formula & space group & case & method & result \\
\hline
ordered AlSb$_{0.125}$As$_{0.875}$ & F$\bar{4}$3m & - & r2SCAN with spin-orbit coupling & r²SCAN bandgap E$_g$ with SOC 1.24 eV \\
Hf5 N5 Sc1 & C2/m & - & r2SCAN & unscreened plasma frequency ω$_p$ from the r²SCAN functional 4.12 eV; ρ(300 K) for 8 nm × 8 nm wire from r2SCAN 48.7 uOhm cm; phonon contribution to the resistivity at 77 K (Ziman formula, r2SCAN meta-GGA) 4.10 uOhm cm; electron transport lifetime τ$_{tr}$ at 300 K (Drude model, r2SCAN) 8.3 fs; temperature coefficient of resistivity (TCR) due to electron-phonon scattering at 300 K, calculated with r2SCAN 0.426 % per K; ρ$_{max}$/ρ$_{min}$ over crystal directions 1.33 \\
TiV2C & Cmcm & - & r2SCAN & r2SCAN square-wire resistivity ρ (w = 8 nm, T = 300 K, any SOC correction included) 49.7 uOhm cm; τ$_{Drude}$ (300 K, r2SCAN, SOC-corrected where applicable) 9.4 fs; electrical resistivity due to phonon scattering at 77 K in the Ziman approximation, using r2SCAN with any correction for spin-orbit interaction 3.08 uOhm cm; ω$_p$ (r2SCAN + SOC correction, if any) 3.32 eV; phonon-limited TCR at 300 K 0.428 % per K; ratio of worst-direction to best-direction resistivity in r2SCAN, after any SOC correction 1.81 \\
BiTeSe4 & P2/m & - & the Boltzmann equation for a metal (r2SCAN, scaled by Ziman's formula, with PBEsol's spin-orbit correction) & electrical resistivity due to phonon scattering at 77 K in the Ziman approximation, using r2SCAN with any correction for spin-orbit interaction 29.61 uOhm cm \\
ThCr2Si2-type LaCo$_2$Si$_2$ & I4/mmm & (105) surface plane & r2SCAN & work function Φ 3.22 eV \\
Hf3 Si2 & P4/mbm & - & r2SCAN+rVV10 & width of the hyperbolic energy window 0.00 eV; metric chroma (C*) 4; CIELAB L* 75; CIELAB a* 0.00; b* component in CIE L*a*b* color space 4; minimum ħω_p over polarizations 3.37 eV \\
B4 Ta3 Ti1 & Pmm2 & - & r2SCAN & shear modulus G 222 GPa; modulus of elasticity in tension 527 GPa \\
Al2 Cu3 Pd4 & P$\bar{3}$m1 & - & r2SCAN, from the Fermi surface & average plasma frequency ω$_p$ 5.98 eV \\
melilite-type Ba$_2$MgGe$_2$O$_7$ & - & - & r2SCAN & ρ$_{calc}$ 4.72 g/cm3; energy above the convex hull of competing phases -17 meV atom⁻¹; crystal binding energy relative to isolated atoms 5.39 eV atom⁻¹ \\
Co3 Fe2 Mn1 & P4/mmm & - & r2SCAN & ρ$_{calc}$ 8.27 g/cm3; energy above the convex hull of competing phases 2 meV atom⁻¹; crystal binding energy relative to isolated atoms 4.67 eV atom⁻¹; density of states at the Fermi energy 0.14 per eV per atom \\
O1 Y3 Zr1 & P4/mmm & - & r2SCAN+rVV10 & theoretical band gap 0.00 eV \\
SrYScTe4 & P2/m & - & r2SCAN, at 300 K with vibrations & r2SCAN volume at 300 K including vibrational effects 35.39 Å^3/atom \\
CaBi2O4 & C2/m & - & phonons at Γ and the response to a field (r2SCAN+rVV10) & static dielectric constant ε$_s$ (AMSET input) 26.2; effective polar phonon energy 49 meV \\
Ag2 Hg1 S4 Si1 & Pmn2$_1$ & - & r2SCAN+rVV10 & cell volume per atom 22.0 Å^3/atom \\
Cd2 P4 Si1 Sn1 & I$\bar{4}$ & - & HSE06 & theoretical band gap 1.96 eV \\
BaRhPb & Pnma & (010) surface & r2SCAN+rVV10 & surface energy per unit area 0.80 J/m^2 \\
zinc-blende BP & F-43m & - & r2SCAN & maximum directional lattice thermal conductivity at 300 K from the Boltzmann transport equation with r2SCAN 469.91 W/(m K) \\
Ni1 O4 Te1 & P2$_1$/c & (11$\bar{1}$) surface plane & r2SCAN & E$_{vac}$ − E$_{VBM}$ 7.15 eV \\
IrTe6Br3 & R-3c & - & Boltzmann equation in r2SCAN+rVV10 & Wigner coherence term as a fraction of the total lattice thermal conductivity at 300 K (r2SCAN, Boltzmann transport) 11.00 %; max/min LTC anisotropy at 300 K (DFT-r2SCAN + BTE) 4.54; lowest directional κ$_L$ at 300 K (r2SCAN, phonon BTE) 0.48 W/(m K); average phonon broadening relative to mode frequency at 300 K from the BTE with the r2SCAN functional 2.10 %; lattice thermal conductivity (κ$_{xx}$ + κ$_{yy}$ + κ$_{zz}$)/3 at 300 K (r2SCAN, BTE) 1.05 W/(m K) \\
MnGa2O2F4 & P42/mnm & - & r2SCAN & shear modulus G 60 GPa; modulus of elasticity in tension 158 GPa \\
N5 Ti4 & I4/m & (130) surface plane & r2SCAN & work function Φ 3.71 eV \\
MnO(SeO4) & C2/c & - & r2SCAN & K$_0$ 85 GPa \\
Os1 Pt3 Sc4 & P4/mmm & (111) surface plane & r2SCAN & work function Φ 3.83 eV \\
Sc5P3 & P63/mcm & - & r2SCAN+rVV10 & K$_0$ 107 GPa \\